Formula, System, Method, Remark, "E_ads − E_ads(clean surface), positive if weaker [eV]"
H2 on I/Mo(321) at an I precoverage of 6.3 atoms/nm², 1.11 nm² cell, r2SCAN+rVV10//rev-vdW-DF2, the same calculation in rev-vdW-DF2 missed its lab check on clean surfaces; an adsorbed state may be short-lived; it may split as it lands; it binds differently on the clean surface, 0.53
EtCp-covered Ru(0001) surface (1.9 ligands/nm²) with one I adatom added, 1.59 nm² cell, rev-vdW-DF2, this method missed its lab check on clean surfaces; the clean surface's cell may differ in width, 0.14